Simulation summary

We ran LDA on GaS (space group R-3m) (+1.2% biaxial strain in the (0001) plane) and found that its reciprocal of the direction-averaged inverse hole effective mass is 0.330 m₀, its total energy per atom referenced to zero strain is 2.605 meV atom⁻¹ and its mean biaxial stress (tension positive) is 1.648 GPa.
When MgCdSeTe (space group Pmm2) is calculated with r²SCAN, the reciprocal of the direction-averaged inverse hole effective mass is 0.362 m₀.
We ran LDA on Ga₃AlP₄ (space group Amm2) and found that its reciprocal of the direction-averaged inverse hole effective mass is 0.233 m₀.
When Sc₄YBN₆ (space group P3m1) is calculated with PBEsol, the reciprocal of the direction-averaged inverse hole effective mass is 2.764 m₀.